Simulation summary

formula & symmetry & system & method & remark & result \\
\hline
NiSnO$_{2}$(OH)$_{2}$ & #4 & - & LDA & - & ρ$_{calc}$ 6.08 g cm⁻³ \\
cesium magnesium ferrocyanide & #225 & - & r²SCAN+rVV10 & without LO-TO splitting & highest phonon wavenumber at q = 0 (without LO–TO splitting) 2204 cm-1 \\
Ruddlesden–Popper Sr$_{2}$FeO$_{3}$F & - & - & GGA-PBE & - & net magnetic moment μ 0.00 μB/atom \\
NaCrOF$_{2}$ & #62 & - & r²SCAN & - & ρ$_{calc}$ 3.94 g cm⁻³; cohesive energy (E$_{coh}$) 4.50 eV atom⁻¹ \\
Hf-Co-Cu-Al compound HfCoCuAl$_{4}$ & #123 & no spin & r²SCAN & - & G-modulus 88 GPa; elastic modulus 215 GPa \\
titanium vanadium oxide (TiVO$_{4}$) & #19 & - & HSE & - & computed band gap E$_{g}$ 2.09 eV \\
ytterbium aluminum oxide (Yb$_{2}$Al$_{4}$O) & #187 & - & r²SCAN & - & formation energy per atom -1.03 eV atom⁻¹ \\
bismuth tin telluride (Bi$_{2}$SnTe$_{4}$) & #166 & - & r²SCAN & - & net magnetic moment μ 0.00 μB/atom \\
barium strontium zinc silicide (BaSr$_{2}$Zn$_{3}$Si$_{3}$) & #187 & - & r²SCAN & - & net magnetic moment μ 0.00 μB/atom \\
calcium copper phosphide (CaCuP) & #194 & - & HSE & - & formation energy per atom -0.94 eV atom⁻¹ \\
potassium cadmium hafnium fluoride (KCdHfF$_{7}$) & #63 & - & r²SCAN+rVV10 & - & volume per atom 15.4 Å3/atom \\
sodium vanadium fluoride (NaV$_{2}$F$_{6}$) & #125 & - & r²SCAN+U & - & formation energy ΔE$_{cp}$ relative to the most competing phases 25 meV/atom \\